Calculated properties

triclinic RhSn8Ge15O48 (#1) by HSE06 -> calculated band gap 2.66 eV
orthorhombic ZnGaGeAs3(210) surface (#17) by r²SCAN -> surface energy 0.82 J/m2
SrWO4 (P21/c) by r²SCAN -> formation energy -2.85 eV/atom; vs experimental value: SrWO4 (I41/a): formation enthalpy -398.3 kcal/mol (298 K)
cubic Zn3BeTe4 (#215) by HSE06 -> calculated least direct gap 2.81 eV
orthorhombic Cs2PbBi2(031) surface (#72) by r²SCAN+rVV10 (remark: may be polar) -> surface energy 0.24 J/m2
K4MgF6 (R-3c) by r²SCAN+rVV10 -> formation energy -3.24 eV/atom
monoclinic sodium bromite(10-2) surface (#14) by r²SCAN -> ionization energy 5.36 eV
Ag2SeF6 (P42/mnm) by HSE06 -> calculated least direct gap 4.56 eV, calculated band gap with spin-orbit coupling 4.22 eV, density 4.52 g/cm³, energy above competing phases 51 meV/atom
MgRu4Sn3 (I4/mmm) by r²SCAN -> net magnetic moment 0.00 μB/atom
BiTaO4 (Pnna) by HSE06 -> calculated band gap 4.54 eV; vs experimental value: BiTaO4 (phase not stated): band gap 2.7 eV
double perovskite calcium orthotellurate(10-2) surface by HSE06, as a correction to r²SCAN+rVV10 (remark: about 1.8 eV more on a face of like energy) -> ionisation energy by HSE06 5.71 eV, electron affinity by HSE06 at the most stable face 0.18 eV
orthorhombic Cs12ScIr3F28 (#71) by r²SCAN (remark: the magnetic order is undecided) -> net magnetic moment 0.00 μB/atom
rock-salt hafnium carbide(100) surface (#225) by r²SCAN+rVV10 -> surface energy 2.15 J/m2; vs experimental value: HfC (phase not stated): mean surface energy 2.13 J/m² (1723 K, multiphase equilibrium)
cubic Sc3AlO6 (#206) by r²SCAN+rVV10 -> shear modulus 95 GPa, Young's modulus 244 GPa
Cu3Ti-type Cu3Sn, C_{i} by r²SCAN -> binding energy of one added C atom -3.25 eV, volume that one added C atom takes up 16.7 Å³, change of the cell's net moment with one C atom added 0.00 μB
Ta4Al3 (P6/mmm) by r²SCAN -> net magnetic moment 0.00 μB/atom